Computed values

compound	case	theory	remark	average reaction energy from zero to this coverage [eV]
initially bare Mo(110), after adsorbing 3.6 Cl per nm²	reaction HCl(g) → Cl(surface) + 1/2 H2(g), 0.84 nm² cell	r2SCAN+rVV10	this method missed its lab check	-2.33